Calculated properties

1. Al–Ce co-doped polar o-phase ZrO2 (Pca2_1) with Al on 6.25% and Ce on 3.12% of cation sites, compensated by vacancies on 1.56% of O sites, fully relaxed Zr29Al2CeO63 supercell, one special quasi-random structure: HSE06 (remark: not checked against measurements) ε∞ (mean) 4.62
2. amorphous SiO2 bearing 4.1 OH groups per square nanometer, C atom (in C2H4; bonded to 2 H and C, and to Si of the surface) of reacted C2H4 (inserted into a surface Si-O bond), at a coverage of 0.69/nm²: r2SCAN ΔSCF on r2SCAN+rVV10 geometries (remark: not checked against measurements; one small patch, and a learned potential made the glass; the surface is metastable, as it has a lower form; other products may be lower) C 1s binding energy shift relative to C bonded to 2 H and C in gas-phase C2H4 -0.43 eV, initial-state contribution to the C 1s core-level shift relative to C bonded to 2 H and C in gas-phase C2H4 0.68 eV, ΔBE_final-state(C 1s) vs. C bonded to 2 H and C in C2H4(g) -1.11 eV
3. amorphous In-Ga-Zn-O (In:Ga:Zn = 2:2:1), O atom (bonded to 2 In, 1 Ga and 1 Zn at 1.94 to 2.24 Å) (the 3rd highest in coupling of 3 such), pristine structure from quench run 1: r2SCAN with semicore states (remark: such values missed their lab check; a learned potential made the glass) electric quadrupole coupling constant C_Q of the O-17 nucleus -1.09 MHz
4. Ru(0001) fully covered with fcc-site H, N atom (in C8H25N4Ti, which has no bond to the surface; bonded to H, 2 C and Ti) of reacted Ti(NMe2)4 (turned into C8H25N4Ti (with H from the slab, with no bond to the surface)), at a coverage of 0.99/nm²: r2SCAN on r2SCAN+rVV10 geometries (remark: other products may be lower; the hole is probably overscreened in this small cell; a charge-transfer final state, so the main line may lie higher) Q_Bader of N (final state, incl. core-hole charge) -1.23 e, increase in the adsorbate's Bader electron population with the core hole (an overestimate of the charge transfer) 0.60
5. gas-phase reaction IrH(PF3)4 → IrH(PF3)3 + PF3: a collision-limit estimate on ωB97M-V//PBE0-D3(BJ) with Lindemann falloff (remark: not checked against measurements) log k upper limit (base 10, k in s⁻¹) at 300 °C and 100 Pa N2 5.0
6. amorphous In-Ga-Zn-O (In:Ga:Zn = 1:1:4), O atom (bonded to 1 In and 3 Zn; 3.80 Å from the defect) at an O vacancy holding two H (charge 0; as two H on metals; the missing O was bonded to 4 Zn; nearest metals Zn at 1.9 Å, Zn at 2.0 Å, Zn at 2.1 Å, Zn at 2.1 Å and Zn at 3.7 Å): LAK on r2SCAN geometries (remark: such values missed their lab check; a learned potential made the glass; includes a lasting rearrangement of the glass) electric quadrupole coupling constant C_Q of the O-17 nucleus -2.84 MHz
7. Si0.5Ge0.5(100)(2×1) surface with one hydrogen atom bonded to each end of every dimer, S atom (in ClOS; bonded to O and Cl) of reacted SOCl2 (split into ClOS (on Si) and Cl (on Ge)), at a coverage of 0.82/nm²: HSE06 ΔSCF on r2SCAN+rVV10 geometries (remark: not checked against measurements; one random arrangement of the alloy; other products may be lower; less sure, as electrons probably drifted into a level that the hole pulls down) S 2p3/2 core-level shift relative to S bonded to O and 2 Cl in gas-phase SOCl2 -5.18 eV
8. rutile cell of 12 TiO2 formula units with 2 Ti replaced with Gd and 1 O atom removed, lowest in energy of the configurations sampled, zero-stress P1 structure, undistorted rutile axes a ≤ b, monodomain at 0 K with strain held fixed: LDA (remark: the same calculation in r2SCAN+rVV10 missed its lab check; the rutile cell is partly reconstructed; the rutile cell can't hold a distortion that may lower it; the cell is polar, so this may be a frozen ferroelectric's response; undoped rutile TiO2 comes out much too soft) mean static relative permittivity 58.8, total (electronic + ionic) dielectric constant along a 32.1, b-axis static dielectric constant 30.6, static dielectric tensor component εcc 114
9. gaseous AsH2(nPr): PBE0-D3(BJ) dipole moment μ 1.10 D, orbital energy of the HOMO -7.15 eV, calculated HOMO-LUMO energy gap 6.85 eV, ZPE 288.0 kJ mol⁻¹, standard entropy S° at 298 K 333 J/(mol K), harmonic frequency of the strongest IR band 2185 cm^-1
10. beta-Si3N4, gadolinium substituting for silicon: HSE06 (remark: the host's gap may be too narrow; not checked against measurements; 4f levels left out) acceptor ionization energy (0/−) 1.13 eV, trap depth Ec − Et (0/−) 4.64 eV
11. hydroxylated m-ZrO2(-111) with 2.3 terminal OH, 2.3 bridging OH and 2.3 adsorbed H2O per nm², band of the Zr-O stretch of OH bonded to Zr (3 modes per cell), in-plane cell area of 1.3 nm²: rev-vdW-DF2 (remark: such values missed their lab check in r2SCAN+rVV10; less sure, as it couples to atoms that were held) mean harmonic wavenumber weighted by IR intensity 464 cm^-1
12. [Al(OH)4]− in water, tetrahedral, spin multiplicity 1: B3LYP-D4/C-PCM with no outer waters O–H bond length for the most positively charged H 0.967 Å, zero-point energy 135.2 kJ mol⁻¹, harmonic vibrational wavenumber of the in-phase Al–ligand stretch 596 cm^-1, number of atoms coordinated to Al 4
13. solution-phase equilibrium C3H2O4²⁻ + [Sn(H2O)5]²⁺ ⇌ [Sn(C3H2O4)(H2O)2]⁰ + 3 H2O (solvent: water), ligand, in any protonation state: malonate: LC-ωPBE-D3(BJ)/SMD//B3LYP-D4 with no outer waters (remark: the same calculation in ωB97M-V/SMD missed its lab check; the method's mean absolute error on like measurements is 8.8 log units) log K for binding at 25 °C 21.5
14. amorphous Ta2O5 surface bearing 4.7 OH groups per nm², reaction O-H* + Hf(NMe2)4 → O-Hf(NMe2)3* + HNMe2 (Hf(NMe2)4 = tetrakis(dimethylamido)hafnium) at a full inhibitor layer of acetylacetone (enol) (bound by Hacac + OH* → C5H7O2* + H2O; 3.1 per nm²), 1.27 nm² supercell, gas pressure 10 Pa: transition-state theory on r2SCAN+rVV10 (remark: not checked against measurements; from a constrained structure, not a true saddle; one patch of a glass that a learned potential made; the slab has a lower form; with estimated vibrations) activation energy of the reaction from the adsorbed state, from the local Arrhenius slope at 250 °C 0.47 eV, log10 of the prefactor of the reaction from the adsorbed state in s⁻¹ at 250 °C 8.5, log10 k_fwd (k_fwd in s⁻¹, adsorbed reactant) at 250 °C 3.9, log10 of the backward rate constant (s⁻¹) at 250 °C 5.0, log10 γ (γ = reaction probability per collision) at 250 °C -8.1
15. amorphous gallium-zinc oxide (1:2 Ga:Zn), Ga atom (bonded to 4 O; 3.86 Å from the defect) at interstitial H (charge +1; as a hydroxyl; nearest metals Ga at 2.4 Å, Zn at 2.5 Å, Zn at 2.5 Å, Zn at 2.6 Å and Zn at 2.8 Å): LAK on r2SCAN geometries (remark: such values missed their lab check; a learned potential made the glass; includes a lasting rearrangement of the glass) C_Q(⁷¹Ga) -17.3 MHz
16. amorphous InGaZnO4 (cooled at 270 K/ps), Ga atom (neighbours O at 1.77, 1.80, 1.87 and 1.88 Å; nearest metal In at 2.94 Å; 2.42 Å from the defect) at interstitial H (charge +1; as a hydroxyl; nearest metals Ga at 2.4 Å, Ga at 2.6 Å, In at 2.7 Å, In at 2.8 Å and Ga at 2.9 Å): r2SCAN ΔSCF (remark: not checked against measurements; a learned potential made the glass; without the cell's charged background, about 0.2 eV higher per unit of positive charge) Ga 2p XPS binding energy shift vs. the mean over Ga atoms in the defect-free film 0.37 eV